DFT results

Calculations on Ba2RhZnSe6 in Fm-3m, cubic with r²SCAN yield a density of 5.934 g/cm³, a mean distance to the nearest neighbour of 2.714 Å, a lattice constant a of 10.09 Å and a mean distance from the Rh site to its 6 nearest neighbours of 2.494 Å.

With revTPSS, we obtain for Pb3Hg2S4Se in I-4m2 a mean electron effective mass of 0.77 m_e.

With PBEsol, we obtain for SiO2 in P21/c, monoclinic a hole mass (harmonic mean over directions) of 3.270 m_e.

With r²SCAN, we obtain for ScMnGe in Pnma, orthorhombic (remark: not the ground state) a net magnetic moment of 1.19 μB/atom.